Task: estimate the r²SCAN result for the (11-20) surface of Zr2GaC [R3m] (4.9 Å thin film).
Answer: workfunction 3.30 eV

Q: What does PET-OMat-S (machine-learned potential) give for Sc4TiAs5 [I4/m]?
A: The isotropic shear modulus μ (Hill approximation) is 52.80 GPa, the VRH-averaged elastic modulus E is 132.5 GPa, the C11 is 190.3 GPa, the C12 is 49.24 GPa, the C13 is 30.68 GPa and the C33 is 208.1 GPa.

Q: What does r²SCAN give for In substituting for Zn in MgHfZn2 [Fm-3m] (1 in 16)?
A: The ΔE_sub is 0.55 eV.

Q: What does r²SCAN+rVV10 give for an In dopant on a Mn site (In_Mn) in TlCuMnSe2 [I-4m2] (site fraction 1/5) (remark: not the ground state)?
A: The ΔE_sub is 1.65 eV.

Q: What does BEEF-vdW give for the (10-10) surface of HfTa2Nb2 [R-3m] (10.9 Å film)?
A: The DOS within ~0.2 eV of EF is 1.309 states/eV per atom.

Task: estimate the DFT-LDA result for the (110) surface of Hf2MoPd [Fm-3m] (4.6 Å thin film).
Answer: workfunction 4.38 eV

Task: estimate the GGA-PBEsol result for the (100) surface of Zr4NiGa [I422] (6.7 Å film).
Answer: DOS within ~0.2 eV of EF 0.974 states/eV per atom

Task: estimate the HSE result for the (10-10) surface of CaCuIn [P-62m] (19.1 Å thin film).
Answer: workfunction 2.84 eV

Task: estimate the DFT-LDA result for a Mn dopant on a Ge site (Mn_Ge) in β-trigermanium tetranitride [P63/m] (site fraction 1/18).
Answer: total magnetic moment per cell 3 μB and max. atomic spin moment ms 2.482 μB

Q: What does r²SCAN+SOC give for Cu substituting for Au in PdAuSn [I4mm] (1 in 9)?
A: The DOS within ~0.4 eV of EF is 0.352 states/eV per atom.

Task: estimate the DSH result for a neutral vacancy on the Cd sublattice (V_Cd) (site 1 of 2) in CdZn2O3 [Pm] (supercell of 24 atoms).
Answer: theoretical ε(lowest unoccupied) − ε(highest occupied) 1.579 eV, total magnetic moment per cell 2 μB and max. atomic spin moment ms 0.683 μB

Q: What does r²SCAN give for a Cl dopant on a S site (Cl_S) in ordered Sc2AsSe0.5S0.5 [P2/m] (site fraction 1/4)?
A: The ΔE_sub is 1.25 eV.

Task: estimate the HSE result for RaAgSF [P4/nmm].
Answer: cell parameter a 4.340 Å, cell length c 9.553 Å, D_calc 7.103 g/cm^3, mean distance to the closest neighbouring atom 2.703 Å and minimum interatomic distance 2.693 Å

Q: What does HSE give for a neutral H interstitial (H_i) in ordered Hf0.5Zr1.5N [Cmmm] (24-atom simulation cell, with respect to the elemental phases) (remark: doubtful: it includes the strain energy of another functional's geometry)?
A: The defect formation energy is -0.59 eV.

Q: What does GGA-PBEsol give for Ti2GeO6 [P42/mnm] (remark: without LO-TO splitting)?
A: The highest optical phonon frequency at Γ is 793 cm-1.

Task: estimate the HSE result for the (0001) surface of MnIr2Al4 [R-3m] (20.1 Å thin film).
Answer: theoretical band gap Eg 0.00 eV